r²SCAN gives the (010) surface of Ta4CN (C2/m) (9.3 Å film) an E_surf of 3.35 J/m². r²SCAN gives Fe5Ga (Cmmm) a lattice constant a of 3.984 angstrom, a b of 11.92 angstrom, a lattice parameter c of 3.054 angstrom, a crystal density of 7.990 g/cm³, an average nearest-neighbor distance of 2.488 angstrom and a minimum interatomic distance of 2.477 angstrom. r²SCAN predicts that a neutral vacancy on the magnesium sublattice (12-fold site) in hexagonal Ga2CuMg6 (P-62m) (calculated in a cell of 27 atoms) has an average outward breathing displacement of the defect's nearest neighbours of -0.107 angstrom and a largest atomic shift in the host crystal of 0.282 angstrom. PBEsol gives orthorhombic Ba2HgAsBi (100) (Cmc21) (slab thickness = 4.8 Å) an E_surf of 0.57 J/m². r2SCAN+SOC predicts that nitrogen at the sulfur position (site 2 of 4) in a sheet of Mo3TaS4Se4 (site fraction 1/12) has an average DOS within approximately ±0.4 eV of the Fermi level of 0.274 states/eV per atom. HSE06 gives trigonal LuLaO3 (11-20) (P3m1) (slab thickness = 3.7 Å) a VBM depth below vacuum of 5.41 eV. HSE06 gives a (100)-oriented slab of SrBa2S3 (≈11-Å-thick layer, film plane {110} in the underlying cubic frame, outermost Ba exchanged for Ca) a CBM depth below vacuum of 2.26 eV. PBEsol predicts that Sc3InAl4N8 (Cm) has a calculated largest E_g near the Fermi energy of 1.185 eV and a calculated E_gap (HOMO-LUMO) of 1.185 eV. HSE06 gives the neutral hafnium self-interstitial in rhombohedral Ga6PtHf (R-3m) (calculated in a cell of 32 atoms) an average DOS within approximately ±0.4 eV of the Fermi level of 0.274 states/eV per atom. r²SCAN predicts that a neutral aluminum-on-titanium antisite in rhombohedral Al3Pd4Ti (R-3m) (32-site supercell, all Δμ = 0 relative to the elemental phases) has a defect formation enthalpy ΔH_f of -0.41 eV. HISS predicts that rhombohedral Sn3CdSe4 (10-10) (R-3m) (slab thickness = 6.0 Å) has a calculated E_g (direct) of 0.549 eV. PBEsol gives a neutral vacancy on the hydrogen sublattice (4-fold site) in orthorhombic Na2CsH3 (Immm) (calculated in a cell of 30 atoms) a total magnetic moment per cell of 1 μ_B and a maximum local spin moment of 0.017 μ_B. r2SCAN+D3(BJ) gives a sheet of Hf3S2SeTe3 (R3) (1 layer) an average nearest-neighbor distance of 2.668 angstrom, a thickness excluding van der Waals radii of 3.320 angstrom and a lattice constant a of 6.631 angstrom. r²SCAN predicts that scandium at the tin position in rhombohedral SnCaO3 (R-3) (x_Sc = 12.5%) has a total magnetic moment per cell of 1 μ_B and a maximum local spin moment of 0.160 μ_B. PBEsol gives the neutral aluminum self-interstitial in trigonal AlGaIn2P4 (P3m1) (32-site supercell, all Δμ = 0 relative to the elemental phases) a defect formation enthalpy ΔH_f of 2.14 eV. r²SCAN predicts that Ni2ZnPb4 (C2/m) has a mean atomic volume of 21.9 Å³/atom. HISS+SOC predicts that tetragonal AuRhMg2 (P4/mmm) has a calculated band gap of 0.00 eV. r²SCAN gives hexagonal Cu2Hf (11-20) (P6/mmm) (slab thickness = 12.7 Å) an average DOS within approximately ±0.2 eV of the Fermi level of 0.613 states/eV per atom. PBEsol predicts that triclinic Bi2La6AsTe3 (P-1) has an average DOS within approximately ±0.4 eV of the Fermi level of 0.464 states/eV per atom. r²SCAN gives monoclinic Ni2PtRh2Co3 (Cm) an average bond length from Co to its 12 closest atoms of 2.577 angstrom and an average bond length from Rh to its 12 closest atoms of 2.601 angstrom. PBEsol gives Cd3ZnTe2Se2 (C2) a bulk modulus B_0 of 50 GPa. HSE06 predicts that rhombohedral Zn4HgSeTe4 (R3m) has a calculated largest E_g near the Fermi energy of 0.823 eV and a calculated E_gap (HOMO-LUMO) of 0.823 eV. LDA predicts that tetragonal Mg3Ge2 (P43212) has an average DOS within approximately ±0.4 eV of the Fermi level of 0.311 states/eV per atom. SG4 gives Ge substituting for Bi in Sr5Bi3 (P63/mcm) (1 in 12) an average DOS within approximately ±0.4 eV of the Fermi level of 0.320 states/eV per atom.